Simulation summary

r2SCAN+rVV10 predicts that F4̄3m SiC(110) on Fd3̄m CoCr₂O₄(110) has a work of separation of 2.57 J/m², a shortest distance across of 1.68 Å and an interface dipole of 0.91 eV.
HSE06+SOC gives a CdSSe (87.5% Se)/InPSb (43.75% Sb) heterostructure, strained to GaSb (110) a hole barrier from the first layer into the second of -1.098 eV, a computed first layer's gap of 1.422 eV and a computed second layer's gap of 0.529 eV.
r2SCAN+rVV10 gives P21/c Ca3WO6(001) on Fm-3m GeTe(110) a work of separation of 0.88 J/m², a shortest distance across of 1.89 Å and an interface dipole of -2.44 eV.
r2SCAN+rVV10 predicts that Im3̄m Li(110) on C2/m Ga₂O₃(100) (remark: this method failed a lab check: work of separation) has a work of separation of 1.33 J/m².
r²SCAN gives ScSi on Si(111), with segregated P an interface energy of 0.71 J/m².
r2SCAN+rVV10 gives Cmcm TiSi2(010) on Pnma Cs2S(100) a shortest distance across of 3.78 Å and an interface dipole of 1.76 eV.
r2SCAN+rVV10 gives Fm3̄m Au(111) on Pnma Sr₂Sn(100) (remark: this method failed a lab check: work of separation) a work of separation of 1.89 J/m².
r2SCAN+rVV10 predicts that Ir(111) on top of corundum-structured Ga₂O₃(112̄0) has a spacing of 2.02 Å.
r2SCAN+rVV10 with HSE06 band edges gives Pm-3m Ca3SnO(110) on P41212 SiO2(100) a valence offset (film less substrate) of 5.54 eV and a conduction offset (film less substrate) of -1.77 eV.
r2SCAN+rVV10 gives Pm3̄m PdCu₃(110) on Fm3̄m NaI(110) (remark: this method failed a lab check: work of separation) a work of separation of 0.88 J/m².
a dielectric-dependent hybrid+SOC predicts that a PbZr₀.₅Ti₀.₅O₃/Ba₀.₅Pb₀.₅Hf₀.₂₅Sn₀.₇₅O₃ heterostructure, strained to PbZr₀.₅Ti₀.₅O₃ (001) (remark: this method failed a lab check: barrier for electrons) has an electron barrier from the first layer into the second of 0.471 eV.
r2SCAN with HSE06 band edges gives Ho/InGaP₂(110) (remark: this method failed a lab check: a barrier's change between two contacts on one III–V crystal; this method failed a lab check: a barrier's change between two nitrides or other such compounds on Si or Ge; 4f levels left out) an electron barrier of 1.05 eV and a hole barrier of 0.69 eV.
r2SCAN+rVV10 with HSE06 band edges predicts that P4̄m2 Ga₂AsP(100) [zincblende (110)]/Pnma P₂O₅(100) has a valence offset (film less substrate) of 5.81 eV and a conduction offset (film less substrate) of -0.04 eV.
r²SCAN predicts that SiO₂(amorphous)/HfO₂(largely crystalline) with a layer of 75% W–25% Yb mixed oxide (remark: a learned potential made the glass) has a threshold shift of -0.183 V, an added thickness of 3.942 Å and an energy per cation from its crystalline oxide of 0.073 eV.
r2SCAN with HSE06 band edges predicts that Ni/H-terminated diamond(100) (remark: this method failed its lab check) has an electron barrier of 4.85 eV and a hole barrier of 0.45 eV.
r2SCAN with HSE06 band edges gives Ti₃Rh₅/InGaP₂(001) (remark: this method failed its lab check) an electron barrier of 0.72 eV and a hole barrier of 1.01 eV.
r2SCAN+rVV10 with HSE06 band edges gives P2₁2₁2₁ BaSiO₃(001)/I4₁/amd SrCu₂O₂(100) a valence offset (film less substrate) of -2.73 eV and a conduction offset (film less substrate) of 0.64 eV.
a dielectric-dependent hybrid+SOC predicts that a Ca₀.₅Pb₀.₅Hf₀.₅Sn₀.₅O₃/PbTiO₃ heterostructure, strained to PbTiO₃ (001) (remark: this method failed a lab check: barrier for electrons) has an electron barrier from the first layer into the second of -1.912 eV.
r2SCAN with HSE06 band edges predicts that an Y₃Ir/amorphous Al₂O₃ gate stack (remark: a learned potential made the glass; doubtful) has a hole barrier of 4.952 eV.
HSE06 predicts that I4̄2d CdSnAs₂(100)/F4̄3m CuI(100), lattice match 2 (remark: not checked against measurements) has a valence offset (film less substrate) of 0.64 eV and a conduction offset (film less substrate) of -1.72 eV.
r2SCAN+rVV10 with HSE06 band edges gives F4̄3m CdTe(100)/I4/mmm Rb₂HgO₂(001) a valence offset (film less substrate) of 0.34 eV and a conduction offset (film less substrate) of -1.76 eV.
r2SCAN+rVV10 predicts that Ni(111) on Ta-ended TaN(10−11) (tungsten carbide structure) has a work of separation of 4.69 J/m², a work of adhesion (at most twice the metal's surface energy) of 4.69 J/m², a contact angle of 26 degrees and a spacing of 2.14 Å.
HSE06+SOC predicts that an InAlAs (50% In)/AlAsSb (68.75% Sb) heterostructure, strained to InP (001) has an electron barrier from the first layer into the second of 0.389 eV, a hole barrier from the first layer into the second of -0.495 eV, a computed first layer's gap of 1.429 eV and a computed second layer's gap of 1.324 eV.
r2SCAN+rVV10 with dielectric-dependent hybrid r2SCAN band edges gives Fd3̄m Ge(110)/P4̄m2 Ga₂AsP(100) [zincblende (110)], lattice match 3 (remark: this method missed its lab check) a valence offset (film less substrate) of 0.83 eV and a conduction offset (film less substrate) of -0.40 eV.
r2SCAN+rVV10 with HSE06 band edges predicts that Na(110) on top of Li-terminated LiAlO₂(101) has an electron barrier of 1.24 eV.
r2SCAN+rVV10 gives I4/mmm Bi₂O₂Se(112) on Pnma Ca₂GeO₄(100) a work of separation of 1.36 J/m², a shortest distance across of 2.29 Å and an interface dipole of 1.58 eV.
r²SCAN gives TiSi(001)/Si(111) contact with C dopant atoms on interfacial Si sites (1.95×10¹⁴ per cm²) (remark: another sort of site lies lower; the contact is strongly strained; a lone dopant may differ; an idealized interface; this method failed its lab check) a segregation energy (from the interior of Si) of -1.07 eV, a segregation energy (from the interior of TiSi) of -1.76 eV and a partition energy (inside TiSi less inside Si) of 0.69 eV.
r2SCAN+rVV10 gives TiN(001) on top of Sr-terminated SrZrO₃(010) a spacing of 2.31 Å.
r2SCAN+rVV10 with dielectric-dependent hybrid r2SCAN band edges predicts that F4̄3m AlAs(100)/F4̄3m ZnSe(100), lattice match 2 has a valence offset (film less substrate) of 0.24 eV. Experiment gives the interface of AlAs with ZnSe a valence band offset of 0.2 eV (in size, (001) face, Se-rich interface).
r2SCAN+rVV10 with dielectric-dependent hybrid r2SCAN band edges gives I4̄2d CdSnP₂(110)/P4̄m2 AlInP₂(100) [zincblende (110)] (remark: not checked against measurements) a valence offset (film less substrate) of 0.33 eV and a conduction offset (film less substrate) of -0.75 eV.
r2SCAN+rVV10 gives Fm3̄m Co₂MnAl(111) on Cccm SrGa₂Te₄(010) (remark: this method failed a lab check: work of separation) a work of separation of 1.11 J/m².
r2SCAN+rVV10 with HSE06 band edges predicts that P4/mmm MnAl(001) on top of Fd3̄m MgAl₂O₄(100) (remark: this method failed a lab check: a barrier's change between two metals on one substrate) has an electron barrier of 2.59 eV and a hole barrier of 4.68 eV.